We ran rev-vdW-DF2 on a bilayer of H-WSTe (Te-W-S from the bottom) on MoSe2 in AbA AbA stacking (stacking notation starts at the bottom, capitals mark anions, common in-plane lattice imposed on the layers) (remark: not checked against measurements; sensitive to the choice of valence shells) and found that its energy relative to AbA BcB stacking is 67.61 meV per unit cell and its interlayer spacing between the facing atomic planes is 3.948 Å.
We ran HSE06-D3(BJ) on r2SCAN+rVV10 geometries on R-stacked 2L-MoS2 halfway along the sliding coordinate connecting the AbA BcB and AbA CaC states (biaxial strain ε = -4%, site order: bottom to top, uppercase = anion) (remark: not checked against measurements; sensitive to the layer spacing, which this method didn't relax) and found that its energy relative to AbA BcB stacking is 21.62 meV per unit cell.
When a bilayer of WSSe (S-W-Se from the bottom) on WSe2 in AbA AbA stacking (sites lettered from the bottom, anions in capitals, strained to a common lattice) is calculated with optB86b-vdW (remark: not checked against measurements; sensitive to the choice of valence shells), the energy relative to AbA BcB stacking is 75.16 meV per unit cell and the interlayer spacing between the facing atomic planes is 3.714 Å.
We ran rev-vdW-DF2 on a bilayer of WSSe (Se-W-S from the bottom) on MoSSe (S-Mo-Se from the bottom) in AbA AbA stacking (stacking notation starts at the bottom, capitals mark anions, common in-plane lattice imposed on the layers) (remark: not checked against measurements; sensitive to the choice of valence shells) and found that its energy relative to AbA BcB stacking is 66.12 meV per unit cell and its interlayer spacing between the facing atomic planes is 3.801 Å.
We ran r2SCAN+rVV10 on a parallel bilayer of MoSe2 with its upper layer shifted 5/12 of the cell's long diagonal from AbA AbA stacking (at -1% biaxial strain, sites lettered from the bottom, anions in capitals, AbA BcB is at 1/3) (remark: not checked against measurements) and found that its energy relative to AbA BcB stacking is 8.12 meV per unit cell, its interlayer spacing between the facing atomic planes is 3.338 Å and its electrostatic potential step (vacuum above minus below) is -28.9 mV.
We ran rev-vdW-DF2 on a bilayer of MoSSe (S-Mo-Se from the bottom) on MoSe2 in AbA AbA stacking (stacking notation starts at the bottom, capitals mark anions, common in-plane lattice imposed on the layers) (remark: not checked against measurements; sensitive to the choice of valence shells) and found that its energy relative to AbA BcB stacking is 81.56 meV per unit cell and its interlayer spacing between the facing atomic planes is 3.695 Å.
We ran r2SCAN+rVV10 on a parallel bilayer of WSe2 with its upper layer shifted 1/6 of the cell's long diagonal from AbA AbA stacking (at +2% biaxial strain, sites lettered from the bottom, anions in capitals, AbA BcB is at 1/3) (remark: not checked against measurements) and found that its energy relative to AbA BcB stacking is 47.06 meV per unit cell, its interlayer spacing between the facing atomic planes is 3.619 Å and its electrostatic potential step (vacuum above minus below) is -8.9 mV.
We ran r2SCAN+rVV10 on a bilayer of H-WSTe (Te-W-S from the bottom) on WSe2 with its upper layer shifted 1/6 of the cell's long diagonal from AbA AbA stacking (sites lettered from the bottom, anions in capitals, strained to a common lattice, AbA BcB is at 1/3) (remark: not checked against measurements) and found that its energy relative to AbA BcB stacking is 37.06 meV per unit cell, its interlayer spacing between the facing atomic planes is 3.819 Å and its electrostatic potential step (vacuum above minus below) is -1399.2 mV.
We ran HSE06-D3(BJ) on r2SCAN+rVV10 geometries on a parallel bilayer of H-MoTe2 midway between AbA BcB and AbA CaC stacking (stacking listed bottom to top, anions in uppercase) (remark: not checked against measurements; sensitive to the layer spacing, which this method didn't relax) and found that its energy relative to AbA BcB stacking is 41.66 meV per unit cell.
We ran r2SCAN+rVV10 on a parallel bilayer of WS2 with its upper layer shifted 1/6 of the cell's long diagonal from AbA AbA stacking (at -2% biaxial strain, sites lettered from the bottom, anions in capitals, AbA BcB is at 1/3) (remark: not checked against measurements) and found that its energy relative to AbA BcB stacking is 38.17 meV per unit cell, its interlayer spacing between the facing atomic planes is 3.481 Å and its electrostatic potential step (vacuum above minus below) is -7.8 mV.
We ran r2SCAN+rVV10 on a parallel bilayer of WS2 on MoS2 with its upper layer shifted 7/12 of the cell's long diagonal from AbA AbA stacking (sites lettered from the bottom, anions in capitals, strained to a common lattice, AbA BcB is at 1/3) (remark: not checked against measurements) and found that its energy relative to AbA BcB stacking is 7.33 meV per unit cell, its interlayer spacing between the facing atomic planes is 3.180 Å and its electrostatic potential step (vacuum above minus below) is 63.8 mV.